[HSE06 on r²SCAN geometries] amorphous Ga-Zn oxide (Ga:Zn = 5:1), O atom (bonded to 2 Ga and 1 Zn; 1.61 Å from the defect) at an O vacancy (charge +2; the missing O was bonded to 3 Ga; nearest metals Ga at 1.5 Å, Ga at 2.0 Å, Ga at 2.8 Å, Ga at 3.0 Å and Ga at 3.4 Å) (remark: such values missed their lab check; a learned potential made the glass): quadrupole coupling C_Q of ¹⁷O = 6.33 MHz
[LAK on r²SCAN geometries] amorphous In-Ga-Zn-O (In:Ga:Zn = 3:2:1), O atom (bonded to 3 In, 1 Ga and 1 Zn; 3.91 Å from the defect) at interstitial H (charge +1; as a hydroxyl; nearest metals Zn at 2.3 Å, Ga at 2.4 Å, In at 2.6 Å, Ga at 3.0 Å and In at 3.0 Å) (remark: such values missed their lab check; a learned potential made the glass): quadrupole coupling C_Q of ¹⁷O = -2.72 MHz
[LAK on r²SCAN geometries] amorphous oxide of In and Ga in the atomic ratio 2:1, O atom (bonded to 1 In and 2 Ga; 3.68 Å from the defect) at interstitial H (charge -1; as a hydroxyl; nearest metals In at 2.8 Å, In at 2.8 Å, In at 3.0 Å, In at 3.0 Å and In at 3.2 Å) (remark: such values missed their lab check; a learned potential made the glass; metals trap two of the electrons, and in HSE06 such forms are almost never as stable as charge +1; includes a lasting rearrangement of the glass): quadrupole coupling C_Q of ¹⁷O = 5.46 MHz
[HSE06 on r²SCAN geometries] amorphous In-Ga-Zn-O (In:Ga:Zn = 5:1:6), O atom (bonded to 2 In and 1 Zn; to 3 In and 1 Zn without the defect; 3.10 Å from the defect) at an O vacancy with one H 2.0 Å away (charge -1; as H on metal; the missing O was bonded to 1 In, 1 Ga and 1 Zn; the metals nearest to the vacant site are Zn at 1.6 Å, Ga at 1.7 Å, In at 2.3 Å, Zn at 3.4 Å and In at 3.4 Å) (remark: such values missed their lab check; a learned potential made the glass; it may ionize in a larger cell; metals trap two of the electrons, and in HSE06 such forms are almost never as stable as charge +1): quadrupole coupling C_Q of ¹⁷O = 4.30 MHz
[LAK on r²SCAN geometries] amorphous oxide of Ga and Zn in the atomic ratio 1:5, O atom (bonded to 1 Ga and 2 Zn; 2.78 Å from the defect) at an O vacancy holding two H (charge 0; as two H on metals; the missing O was bonded to 4 Zn; nearest metals Zn at 2.0 Å, Zn at 2.1 Å, Zn at 2.4 Å, Zn at 2.8 Å and Zn at 2.9 Å) (remark: such values missed their lab check; a learned potential made the glass; includes a lasting rearrangement of the glass; the sign means little, as η is near 1): quadrupole coupling C_Q of ¹⁷O = -4.72 MHz
[HSE06 on r²SCAN geometries] amorphous In-Ga-Zn-O (In:Ga:Zn = 2:3:1), O atom (bonded to 1 In and 2 Ga at 1.91 to 2.11 Å), defect-free quenched configuration #8 (remark: such values missed their lab check; a learned potential made the glass): quadrupole coupling C_Q of ¹⁷O = 5.05 MHz
[LAK on r²SCAN geometries] amorphous oxide of Ga and Zn in the atomic ratio 2:1, O atom (bonded to 2 Ga and 1 Zn; 3.63 Å from the defect) at an O vacancy holding one H (charge -1; as H on metal; the missing O was bonded to 3 Ga; nearest metals Ga at 1.7 Å, Ga at 1.8 Å, Ga at 2.2 Å, Zn at 2.9 Å and Ga at 3.1 Å) (remark: such values missed their lab check; a learned potential made the glass; metals trap two of the electrons): quadrupole coupling C_Q of ¹⁷O = 4.72 MHz
[LAK on r²SCAN geometries] amorphous In-Ga-Zn-O (In:Ga:Zn = 1:4:1), O atom (bonded to 1 In and 2 Ga; 3.99 Å from the defect) at interstitial H (charge +1; as a hydroxyl; nearest metals Ga at 2.3 Å, Zn at 2.4 Å, Zn at 2.4 Å, Ga at 2.7 Å and Ga at 3.0 Å) (remark: such values missed their lab check; a learned potential made the glass): quadrupole coupling C_Q of ¹⁷O = 5.22 MHz
[HSE06 on r²SCAN geometries] amorphous-phase InGaZnO4, O atom (bonded to 1 In, 1 Ga and 2 Zn; to 1 Ga and 3 Zn without the defect; 2.50 Å from the defect) at an O vacancy holding one H (charge -1; as H on metal; the missing O was bonded to 2 In and 2 Zn; nearest metals Zn at 1.8 Å, Zn at 2.0 Å, In at 2.1 Å, In at 2.6 Å and Zn at 3.8 Å) (remark: such values missed their lab check; a learned potential made the glass; it may ionize in a larger cell; metals trap two of the electrons, and in HSE06 such forms are almost never as stable as charge +1): quadrupole coupling C_Q of ¹⁷O = -3.37 MHz
[r²SCAN] amorphous oxide of Ga and Zn in the atomic ratio 1:1, O atom (neighbours Ga at 1.85 Å (which has 4 O), Ga at 2.00 Å (6 O), Zn at 2.04 Å (4 O), Zn at 2.18 Å (3 O); 2.87 Å from the defect) at an O vacancy (charge 0; the missing O was bonded to 1 Ga and 2 Zn; nearest metals Zn at 1.4 Å, Ga at 1.7 Å, Zn at 1.9 Å, Ga at 3.1 Å and Ga at 3.4 Å) (remark: such values missed their lab check; a learned potential made the glass; the sign means little, as η is near 1): quadrupole coupling C_Q of ¹⁷O = 2.55 MHz, field-gradient asymmetry η = 0.91
[r²SCAN] amorphous In-Ga-Zn oxide (In:Ga:Zn = 2:1:1), O atom (bonded to 1 In, 1 Ga and 2 Zn; 3.40 Å from the defect) at interstitial H (charge -1; as H on metal; nearest metals In at 1.8 Å, In at 1.9 Å, Zn at 2.7 Å, Zn at 3.0 Å and In at 3.2 Å) (remark: such values missed their lab check; a learned potential made the glass; usually not the lowest form at this charge): quadrupole coupling C_Q of ¹⁷O = 3.70 MHz, field-gradient asymmetry η = 0.74
[HSE06 on r²SCAN geometries] amorphous In-Ga-Zn oxide (In:Ga:Zn = 2:1:2), O atom (bonded to 2 Ga and 2 Zn; 3.93 Å from the defect) at an O vacancy with one H 2.3 Å away (charge -1; as H on metal; the missing O was bonded to 2 In and 1 Zn; the metals nearest to the vacant site are In at 1.6 Å, In at 1.8 Å, Zn at 2.3 Å, Zn at 2.8 Å and Zn at 3.3 Å) (remark: such values missed their lab check; a learned potential made the glass; metals trap two of the electrons, and in HSE06 such forms are almost never as stable as charge +1): quadrupole coupling C_Q of ¹⁷O = 1.47 MHz
[LAK on r²SCAN geometries] amorphous In-Ga-Zn oxide (In:Ga:Zn = 2:1:3), O atom (bonded to 1 In and 2 Zn; 4.00 Å from the defect) at an O vacancy with one H 3.6 Å away (charge -1; as H on metal; the missing O was bonded to 1 In, 2 Ga and 1 Zn; the metals nearest to the vacant site are Ga at 1.3 Å, In at 1.7 Å, Zn at 2.7 Å, Ga at 3.1 Å and Zn at 3.3 Å) (remark: such values missed their lab check; a learned potential made the glass; metals trap two of the electrons, and in HSE06 such forms are almost never as stable as charge +1): quadrupole coupling C_Q of ¹⁷O = 4.80 MHz
[r²SCAN] amorphous In-Ga-Zn-O (In:Ga:Zn = 1:3:2), O atom (bonded to 1 In, 2 Ga and 1 Zn; 2.81 Å from the defect) at an O vacancy holding one H (charge -1; as H on metal; the missing O was bonded to 2 Ga and 1 Zn; nearest metals Ga at 1.6 Å, Zn at 1.7 Å, Ga at 1.9 Å, Ga at 2.9 Å and Zn at 3.4 Å) (remark: such values missed their lab check; a learned potential made the glass; it may ionize in a larger cell; metals trap two of the electrons, and in HSE06 such forms are almost never as stable as charge +1): quadrupole coupling C_Q of ¹⁷O = 1.69 MHz, field-gradient asymmetry η = 0.47
[HSE06 on r²SCAN geometries] amorphous oxide of In and Zn in the atomic ratio 2:1, O atom (neighbours In at 2.02 Å (which has 5 O), In at 2.11 Å (6 O), In at 2.12 Å (6 O); 2.58 Å from the defect) at interstitial H (charge -1; as H on metal; nearest metals In at 1.8 Å, In at 2.1 Å, In at 2.4 Å, Zn at 3.0 Å and Zn at 3.1 Å) (remark: such values missed their lab check; a learned potential made the glass; usually not the lowest form at this charge): quadrupole coupling C_Q of ¹⁷O = 4.72 MHz, field-gradient asymmetry η = 0.48
[LAK on r²SCAN geometries] amorphous oxide of In and Ga in the atomic ratio 1:2, O atom (bonded to 1 In and 2 Ga; 3.77 Å from the defect) at an O vacancy with one H 4.3 Å away (charge +1; as H on metal; the missing O was bonded to 1 In and 2 Ga; the metals nearest to the vacant site are Ga at 1.9 Å, In at 2.0 Å, Ga at 2.3 Å, In at 2.9 Å and Ga at 3.5 Å) (remark: such values missed their lab check; a learned potential made the glass): quadrupole coupling C_Q of ¹⁷O = 3.78 MHz